Computed values

We ran PBE0-D3(BJ)//ωB97X-D3(BJ) on the reaction GeCl3Br(g) + e⁻ → GeCl2Br(g) + Cl⁻(g) (remark: not checked against measurements) and found that its thermochemical reaction threshold ΔE(0 K) is 0.14 eV.

When the gas-phase dissociative electron attachment e⁻ + BH2(OtBu) → BH(OtBu) + H⁻ is calculated with B2GP-PLYP-D3(BJ)//ωB97X-D3(BJ) (remark: not checked against measurements), the thermochemical reaction threshold ΔE(0 K) is 3.80 eV.

We ran ωB97M-V//ωB97X-D3(BJ) on the gas-phase ion-pair formation e⁻ + GaCl3(PMe3) → GaCl2(PMe3)⁺ + Cl⁻ + e⁻ (remark: not checked against measurements) and found that its thermochemical reaction threshold ΔE(0 K) is 6.88 eV.

We ran PBE0-D3(BJ)//ωB97X-D3(BJ) on the gas-phase dissociative ionization e⁻ + TeH(SiMe3) → Te(SiMe3) + H⁺ + 2 e⁻ (remark: not checked against measurements) and found that its thermochemical reaction threshold ΔE(0 K) is 16.32 eV.

We ran CCSD(T)//ωB97X-D3(BJ) on the gas-phase ion-pair formation e⁻ + AsH2(NCO) → AsH2⁺ + NCO⁻ + e⁻ (remark: not checked against measurements) and found that its thermochemical reaction threshold ΔE(0 K) is 8.94 eV.

When the gas-phase ion-pair formation e⁻ + SnEtCl3 → SnEtCl2⁺ + Cl⁻ + e⁻ is calculated with PBE0-D3(BJ)//ωB97X-D3(BJ) (remark: not checked against measurements), the thermochemical reaction threshold ΔE(0 K) is 7.82 eV.

When the gas-phase ion-pair formation e⁻ + AsH2(SMe) → AsH(SMe)⁺ + H⁻ + e⁻ is calculated with r²SCAN-D4//ωB97X-D3(BJ) (remark: not checked against measurements), the thermochemical reaction threshold ΔE(0 K) is 9.70 eV.

When the gas-phase dissociative ionization e⁻ + HNEtMe → NHEt⁺ (rearranged) + CH3 + 2 e⁻ (parent molecule: ethylmethylamine) is calculated with CCSD(T)//ωB97X-D3(BJ), the thermochemical reaction threshold ΔE(0 K) is 8.77 eV.

When the gas-phase dissociative ionization e⁻ + SiMeF2 → SiF2 + CH3⁺ + 2 e⁻ is calculated with PBE0-D3(BJ)//ωB97X-D3(BJ) (remark: not checked against measurements), the thermochemical reaction threshold ΔE(0 K) is 11.94 eV.

When the gas-phase ion-pair formation e⁻ + cyclohexene → C6H9⁺ (SMILES [CH]1C=CCCC1) + H⁻ + e⁻ is calculated with B2GP-PLYP-D3(BJ)//ωB97X-D3(BJ) (remark: not checked against measurements), the thermochemical reaction threshold ΔE(0 K) is 9.85 eV.

When the gas-phase dissociative electron attachment e⁻ + ZrCp(NMe2) → ZrCp⁻ + NMe2 is calculated with PBE0-D3(BJ)//ωB97X-D3(BJ) (remark: not checked against measurements), the thermochemical reaction threshold ΔE(0 K) is 3.03 eV.

When the gas-phase dissociative ionization e⁻ + Al(O2CH) → Al + O2CH⁺ (rearranged) + 2 e⁻ is calculated with r²SCAN-D4//ωB97X-D3(BJ) (remark: not checked against measurements), the thermochemical reaction threshold ΔE(0 K) is 12.84 eV.

When the AlBr⁺ + Cl + 2e⁻ channel in electron ionization of gaseous AlClBr is calculated with PBE0-D3(BJ)//ωB97X-D3(BJ) (remark: not checked against measurements), the thermochemical reaction threshold ΔE(0 K) is 12.08 eV.

We ran r²SCAN-D4//ωB97X-D3(BJ) on the W(OH)3⁻ + OH channel of dissociative attachment to W(OH)4 in the gas phase (remark: not checked against measurements) and found that its thermochemical reaction threshold ΔE(0 K) is 3.64 eV.

We ran B2GP-PLYP-D3(BJ)//ωB97X-D3(BJ) on the gas-phase dissociative electron attachment e⁻ + HfMeF3 → HfMeF2⁻ + F (remark: not checked against measurements) and found that its thermochemical reaction threshold ΔE(0 K) is 6.19 eV.

When the gas-phase ion-pair dissociation e⁻ + H2O2 → HO2⁺ + H⁻ + e⁻ (parent molecule: hydrogen peroxide) is calculated with ωB97M-V//ωB97X-D3(BJ) (remark: not checked against measurements), the thermochemical reaction threshold ΔE(0 K) is 14.05 eV.